compound  space group  system  functional  specific surface energy [J m⁻²]
SnHfSc  #129  (001) surface plane  DFT (r2SCAN)  0.8
AlBeCo2  #225  (100) surface plane, treated as non-magnetic  DFT (PBEsol)  3.0
Zn8Cu16PbSi7Te32  #111  (110) surface plane  DFT (r2SCAN)  0.4
Hf6In3N4  #187  (0001) surface plane  DFT (r2SCAN)  0.6
ScMg2CuSe4  #8  (40-1) surface plane  DFT (r2SCAN)  0.5
Mg5Ta4O15  P1  (011) surface  DFT (r2SCAN)  1.1
AgBa8Li3Na4Te8F8  #111  (114) surface plane  r2SCAN+rVV10  0.5
LaLuB2O6  #2  (001) surface plane  DFT (r2SCAN)  0.7